Relaxed structures from a DFT study of the solute In on the (111) surface of Al (Fm-3m); unreconstructed, with the B step (close-packed, with a triangular microfacet), on the vicinal (332) surface with terraces 13.1 Å wide, one In per 8.5 Å of step

They can include metastable forms, forms that only their symmetry keeps from distorting, and reference structures, such as a clean host or a free molecule. Many lattices were held, and may come from another functional.

A slab (80 Al and 1 In atoms), relaxed in PBEsol with the first 39 atoms held:
81
Lattice="8.522 0 0 0 13.3239 0 0 0 25.1" pbc="T T F"
Al 1.42 8.479 5.483
Al 4.261 8.479 5.483
Al 7.102 8.479 5.483
Al 0 10.901 5.911
Al 2.841 10.901 5.911
Al 5.681 10.901 5.911
Al 1.42 0 6.339
Al 4.261 0 6.339
Al 7.102 0 6.339
Al 0 2.423 6.768
Al 2.841 2.423 6.768
Al 5.681 2.423 6.768
Al 1.42 4.845 7.196
Al 4.261 4.845 7.196
Al 7.102 4.845 7.196
Al 0 7.268 7.624
Al 2.841 7.268 7.624
Al 5.681 7.268 7.624
Al 1.42 9.69 8.052
Al 4.261 9.69 8.052
Al 7.102 9.69 8.052
Al 0 12.113 8.481
Al 2.841 12.113 8.481
Al 5.681 12.113 8.481
Al 1.42 1.211 8.909
Al 4.261 1.211 8.909
Al 7.102 1.211 8.909
Al 0 3.634 9.337
Al 2.841 3.634 9.337
Al 5.681 3.634 9.337
Al 1.42 6.056 9.765
Al 4.261 6.056 9.765
Al 7.102 6.056 9.765
Al 0 8.479 10.194
Al 2.841 8.479 10.194
Al 5.681 8.479 10.194
Al 1.42 10.901 10.622
Al 4.261 10.901 10.622
Al 7.102 10.901 10.622
Al 0 -0.001 11.048
Al 2.834 13.318 11.046
Al 5.688 13.318 11.046
Al 1.418 2.438 11.448
Al 4.261 2.434 11.44
Al 7.104 2.438 11.448
Al 0 4.858 11.908
Al 2.84 4.864 11.912
Al 5.682 4.864 11.912
Al 1.42 7.262 12.324
Al 4.261 7.27 12.338
Al 7.102 7.262 12.324
Al 0 9.696 12.793
Al 2.839 9.686 12.759
Al 5.683 9.686 12.759
Al 1.403 12.093 13.218
Al 4.261 12.117 13.168
Al 7.119 12.093 13.218
Al 0 1.185 13.602
Al 2.841 1.201 13.588
Al 5.681 1.201 13.588
Al 1.42 3.611 14.004
Al 4.261 3.613 14
Al 7.102 3.611 14.004
Al 0 6.079 14.541
Al 2.845 6.085 14.547
Al 5.677 6.085 14.547
Al 1.444 8.448 14.911
Al 7.078 8.448 14.911
Al 4.261 8.477 14.954
Al 2.881 10.882 15.341
Al 5.641 10.882 15.341
Al 1.448 13.317 15.764
Al 4.261 13.299 15.764
Al 7.074 13.317 15.764
In 0 10.758 15.991
Al 0 2.324 16.181
Al 2.845 2.334 16.17
Al 5.677 2.334 16.17
Al 1.422 4.699 16.552
Al 4.261 4.708 16.553
Al 7.1 4.699 16.552

A slab (80 Al and 1 In atoms), relaxed in PBEsol with the first 39 atoms held:
81
Lattice="8.522 0 0 0 13.3239 0 0 0 25.1" pbc="T T F"
Al 1.42 8.479 5.483
Al 4.261 8.479 5.483
Al 7.102 8.479 5.483
Al 0 10.901 5.911
Al 2.841 10.901 5.911
Al 5.681 10.901 5.911
Al 1.42 0 6.339
Al 4.261 0 6.339
Al 7.102 0 6.339
Al 0 2.423 6.768
Al 2.841 2.423 6.768
Al 5.681 2.423 6.768
Al 1.42 4.845 7.196
Al 4.261 4.845 7.196
Al 7.102 4.845 7.196
Al 0 7.268 7.624
Al 2.841 7.268 7.624
Al 5.681 7.268 7.624
Al 1.42 9.69 8.052
Al 4.261 9.69 8.052
Al 7.102 9.69 8.052
Al 0 12.113 8.481
Al 2.841 12.113 8.481
Al 5.681 12.113 8.481
Al 1.42 1.211 8.909
Al 4.261 1.211 8.909
Al 7.102 1.211 8.909
Al 0 3.634 9.337
Al 2.841 3.634 9.337
Al 5.681 3.634 9.337
Al 1.42 6.056 9.765
Al 4.261 6.056 9.765
Al 7.102 6.056 9.765
Al 0 8.479 10.194
Al 2.841 8.479 10.194
Al 5.681 8.479 10.194
Al 1.42 10.901 10.622
Al 4.261 10.901 10.622
Al 7.102 10.901 10.622
Al 0 -0.001 11.035
Al 2.839 0.007 11.038
Al 5.683 0.007 11.038
Al 1.418 2.438 11.447
Al 4.261 2.447 11.445
Al 7.104 2.438 11.447
Al 0 4.865 11.933
Al 2.833 4.865 11.936
Al 5.689 4.865 11.936
Al 1.418 7.267 12.345
Al 4.261 7.268 12.338
Al 7.104 7.267 12.345
Al 2.85 9.698 12.742
Al 5.672 9.698 12.742
Al 0 9.685 12.759
Al 1.419 12.105 13.178
Al 4.261 12.112 13.173
Al 7.103 12.105 13.178
Al 0 1.185 13.594
Al 2.838 1.184 13.587
Al 5.684 1.184 13.587
Al 1.424 3.595 14.044
Al 4.261 3.592 14.014
Al 7.098 3.595 14.044
Al 2.877 6.084 14.581
Al 5.645 6.084 14.581
Al 4.261 8.513 14.938
Al 1.489 8.613 14.933
Al 7.033 8.613 14.933
In 0 6.226 15.004
Al 0 10.9 15.363
Al 2.862 10.913 15.359
Al 5.66 10.913 15.359
Al 1.418 13.26 15.772
Al 4.261 13.258 15.765
Al 7.104 13.26 15.772
Al 2.86 2.245 16.175
Al 5.662 2.245 16.175
Al 0 2.274 16.203
Al 4.261 4.632 16.579
Al 1.501 4.525 16.719
Al 7.021 4.525 16.719

A slab (80 Al and 1 In atoms), relaxed in PBEsol with the first 39 atoms held:
81
Lattice="8.522 0 0 0 13.3239 0 0 0 25.1" pbc="T T F"
Al 1.42 8.479 5.483
Al 4.261 8.479 5.483
Al 7.102 8.479 5.483
Al 0 10.901 5.911
Al 2.841 10.901 5.911
Al 5.681 10.901 5.911
Al 1.42 0 6.339
Al 4.261 0 6.339
Al 7.102 0 6.339
Al 0 2.423 6.768
Al 2.841 2.423 6.768
Al 5.681 2.423 6.768
Al 1.42 4.845 7.196
Al 4.261 4.845 7.196
Al 7.102 4.845 7.196
Al 0 7.268 7.624
Al 2.841 7.268 7.624
Al 5.681 7.268 7.624
Al 1.42 9.69 8.052
Al 4.261 9.69 8.052
Al 7.102 9.69 8.052
Al 0 12.113 8.481
Al 2.841 12.113 8.481
Al 5.681 12.113 8.481
Al 1.42 1.211 8.909
Al 4.261 1.211 8.909
Al 7.102 1.211 8.909
Al 0 3.634 9.337
Al 2.841 3.634 9.337
Al 5.681 3.634 9.337
Al 1.42 6.056 9.765
Al 4.261 6.056 9.765
Al 7.102 6.056 9.765
Al 0 8.479 10.194
Al 2.841 8.479 10.194
Al 5.681 8.479 10.194
Al 1.42 10.901 10.622
Al 4.261 10.901 10.622
Al 7.102 10.901 10.622
Al 0.002 0.006 11.048
Al 2.839 0.006 11.048
Al 5.681 0.008 11.052
Al 1.42 2.444 11.468
Al 4.26 2.44 11.457
Al 7.102 2.44 11.457
Al 0.004 4.863 11.926
Al 2.837 4.863 11.926
Al 5.681 4.869 11.924
Al 1.42 7.27 12.347
Al 4.259 7.27 12.342
Al 7.103 7.27 12.342
Al 0.002 9.688 12.764
Al 2.839 9.688 12.764
Al 5.681 9.687 12.763
Al 1.42 12.106 13.191
Al 4.258 12.109 13.195
Al 7.104 12.109 13.195
Al 0.006 1.197 13.613
Al 2.835 1.197 13.613
Al 5.681 1.192 13.612
Al 4.26 3.613 14.019
Al 7.103 3.613 14.019
Al 1.42 3.642 14.067
Al 2.845 6.093 14.569
Al 5.681 6.106 14.563
Al 8.518 6.093 14.569
Al 1.42 8.487 14.955
Al 4.261 8.495 14.951
Al 7.102 8.495 14.951
Al 0 10.867 15.368
Al 2.84 10.867 15.368
Al 5.681 10.873 15.367
Al 1.42 13.259 15.787
Al 4.256 13.264 15.789
Al 7.106 13.264 15.789
Al 2.843 2.308 16.188
Al 5.681 2.286 16.199
Al 8.52 2.308 16.188
Al 4.309 4.673 16.565
Al 7.054 4.673 16.565
In 1.42 4.878 17.003

A slab (81 Al and 1 In atoms), relaxed in PBEsol with the first 39 atoms held:
82
Lattice="8.522 0 0 0 13.3239 0 0 0 25.1" pbc="T T F"
Al 1.42 8.479 5.483
Al 4.261 8.479 5.483
Al 7.102 8.479 5.483
Al 0 10.901 5.911
Al 2.841 10.901 5.911
Al 5.681 10.901 5.911
Al 1.42 0 6.339
Al 4.261 0 6.339
Al 7.102 0 6.339
Al 0 2.423 6.768
Al 2.841 2.423 6.768
Al 5.681 2.423 6.768
Al 1.42 4.845 7.196
Al 4.261 4.845 7.196
Al 7.102 4.845 7.196
Al 0 7.268 7.624
Al 2.841 7.268 7.624
Al 5.681 7.268 7.624
Al 1.42 9.69 8.052
Al 4.261 9.69 8.052
Al 7.102 9.69 8.052
Al 0 12.113 8.481
Al 2.841 12.113 8.481
Al 5.681 12.113 8.481
Al 1.42 1.211 8.909
Al 4.261 1.211 8.909
Al 7.102 1.211 8.909
Al 0 3.634 9.337
Al 2.841 3.634 9.337
Al 5.681 3.634 9.337
Al 1.42 6.056 9.765
Al 4.261 6.056 9.765
Al 7.102 6.056 9.765
Al 0 8.479 10.194
Al 2.841 8.479 10.194
Al 5.681 8.479 10.194
Al 1.42 10.901 10.622
Al 4.261 10.901 10.622
Al 7.102 10.901 10.622
Al 0 13.318 11.045
Al 5.681 13.318 11.045
Al 2.841 0.006 11.051
Al 7.102 2.423 11.441
Al 1.425 2.424 11.457
Al 4.257 2.424 11.457
Al 0.001 4.863 11.901
Al 2.841 4.853 11.884
Al 5.68 4.863 11.901
Al 1.413 7.277 12.349
Al 4.268 7.277 12.349
Al 7.102 7.27 12.324
Al 0.002 9.685 12.76
Al 2.841 9.661 12.789
Al 5.679 9.685 12.76
Al 1.425 12.094 13.185
Al 4.256 12.094 13.185
Al 7.102 12.097 13.175
Al 0.002 1.177 13.594
Al 2.841 1.198 13.612
Al 5.68 1.177 13.594
Al 1.406 3.609 14.003
Al 4.276 3.609 14.003
Al 7.102 3.591 13.971
Al 2.841 6.02 14.451
Al 5.694 6.086 14.52
Al 8.509 6.086 14.52
Al 7.102 8.497 14.927
Al 1.396 8.477 15.006
Al 4.285 8.477 15.006
Al 0.002 10.882 15.355
Al 2.841 10.871 15.364
Al 5.68 10.882 15.355
Al 1.432 13.289 15.774
Al 4.25 13.289 15.774
Al 7.102 13.274 15.766
Al -0.001 2.305 16.169
Al 5.682 2.305 16.169
Al 2.841 2.371 16.189
Al 7.102 4.665 16.499
Al 1.362 4.716 16.574
Al 4.319 4.716 16.574
In 2.841 7.132 17.22

A slab (81 Al and 1 In atoms), relaxed in PBEsol with the first 39 atoms held:
82
Lattice="8.522 0 0 0 13.3239 0 0 0 25.1" pbc="T T F"
Al 1.42 8.479 5.483
Al 4.261 8.479 5.483
Al 7.102 8.479 5.483
Al 0 10.901 5.911
Al 2.841 10.901 5.911
Al 5.681 10.901 5.911
Al 1.42 0 6.339
Al 4.261 0 6.339
Al 7.102 0 6.339
Al 0 2.423 6.768
Al 2.841 2.423 6.768
Al 5.681 2.423 6.768
Al 1.42 4.845 7.196
Al 4.261 4.845 7.196
Al 7.102 4.845 7.196
Al 0 7.268 7.624
Al 2.841 7.268 7.624
Al 5.681 7.268 7.624
Al 1.42 9.69 8.052
Al 4.261 9.69 8.052
Al 7.102 9.69 8.052
Al 0 12.113 8.481
Al 2.841 12.113 8.481
Al 5.681 12.113 8.481
Al 1.42 1.211 8.909
Al 4.261 1.211 8.909
Al 7.102 1.211 8.909
Al 0 3.634 9.337
Al 2.841 3.634 9.337
Al 5.681 3.634 9.337
Al 1.42 6.056 9.765
Al 4.261 6.056 9.765
Al 7.102 6.056 9.765
Al 0 8.479 10.194
Al 2.841 8.479 10.194
Al 5.681 8.479 10.194
Al 1.42 10.901 10.622
Al 4.261 10.901 10.622
Al 7.102 10.901 10.622
Al 2.845 0.003 11.049
Al 8.518 0.003 11.049
Al 5.681 13.321 11.034
Al 4.258 2.435 11.441
Al 7.105 2.435 11.441
Al 1.42 2.434 11.45
Al 0.001 4.866 11.914
Al 2.839 4.866 11.914
Al 5.681 4.87 11.917
Al 1.42 7.271 12.341
Al 4.259 7.27 12.334
Al 7.104 7.27 12.334
Al 5.681 9.683 12.737
Al 0.005 9.68 12.761
Al 2.836 9.68 12.761
Al 1.42 12.108 13.179
Al 4.265 12.107 13.19
Al 7.098 12.107 13.19
Al 2.845 1.188 13.6
Al 5.681 1.191 13.592
Al 8.518 1.188 13.6
Al 1.42 3.614 13.993
Al 4.26 3.612 13.994
Al 7.102 3.612 13.994
Al 5.681 6.088 14.546
Al 0.001 6.099 14.551
Al 2.84 6.099 14.551
Al 4.271 8.474 14.924
Al 7.092 8.474 14.924
Al 1.42 8.487 14.97
Al 2.897 10.853 15.314
Al 5.681 10.875 15.335
Al 8.466 10.853 15.314
Al 1.42 13.317 15.752
Al 4.265 13.279 15.788
Al 7.097 13.279 15.788
Al 2.844 2.33 16.161
Al 5.681 2.321 16.165
Al 8.519 2.33 16.161
Al 1.42 4.698 16.539
Al 4.261 4.696 16.539
Al 7.102 4.696 16.539
In 1.42 11.208 17.808

A slab (81 Al and 1 In atoms), relaxed in PBEsol with the first 39 atoms held:
82
Lattice="8.522 0 0 0 13.3239 0 0 0 25.1" pbc="T T F"
Al 1.42 8.479 5.483
Al 4.261 8.479 5.483
Al 7.102 8.479 5.483
Al 0 10.901 5.911
Al 2.841 10.901 5.911
Al 5.681 10.901 5.911
Al 1.42 0 6.339
Al 4.261 0 6.339
Al 7.102 0 6.339
Al 0 2.423 6.768
Al 2.841 2.423 6.768
Al 5.681 2.423 6.768
Al 1.42 4.845 7.196
Al 4.261 4.845 7.196
Al 7.102 4.845 7.196
Al 0 7.268 7.624
Al 2.841 7.268 7.624
Al 5.681 7.268 7.624
Al 1.42 9.69 8.052
Al 4.261 9.69 8.052
Al 7.102 9.69 8.052
Al 0 12.113 8.481
Al 2.841 12.113 8.481
Al 5.681 12.113 8.481
Al 1.42 1.211 8.909
Al 4.261 1.211 8.909
Al 7.102 1.211 8.909
Al 0 3.634 9.337
Al 2.841 3.634 9.337
Al 5.681 3.634 9.337
Al 1.42 6.056 9.765
Al 4.261 6.056 9.765
Al 7.102 6.056 9.765
Al 0 8.479 10.194
Al 2.841 8.479 10.194
Al 5.681 8.479 10.194
Al 1.42 10.901 10.622
Al 4.261 10.901 10.622
Al 7.102 10.901 10.622
Al 0 -0.001 11.04
Al 2.843 13.318 11.045
Al 5.679 13.318 11.045
Al 1.419 2.432 11.439
Al 4.261 2.429 11.431
Al 7.103 2.432 11.439
Al 0 4.868 11.906
Al 2.837 4.867 11.91
Al 5.685 4.867 11.91
Al 1.421 7.269 12.335
Al 4.261 7.267 12.333
Al 7.101 7.269 12.335
Al 0 9.677 12.752
Al 2.842 9.682 12.752
Al 5.68 9.682 12.752
Al 1.426 12.096 13.182
Al 4.261 12.095 13.183
Al 7.096 12.096 13.182
Al 0 1.191 13.597
Al 2.843 1.187 13.581
Al 5.679 1.187 13.581
Al 1.416 3.607 13.981
Al 4.261 3.615 13.98
Al 7.106 3.607 13.981
Al 0 6.087 14.543
Al 2.842 6.092 14.542
Al 5.68 6.092 14.542
Al 1.427 8.467 14.925
Al 4.261 8.486 14.931
Al 7.095 8.467 14.925
Al 0 10.814 15.301
Al 2.84 10.865 15.363
Al 5.682 10.865 15.363
Al 1.459 13.295 15.744
Al 7.063 13.295 15.744
Al 4.261 13.281 15.754
Al 2.846 2.335 16.143
Al 5.676 2.335 16.143
Al 0 2.302 16.174
Al 1.416 4.685 16.525
Al 4.261 4.703 16.531
Al 7.106 4.685 16.525
In 0 11.991 17.962
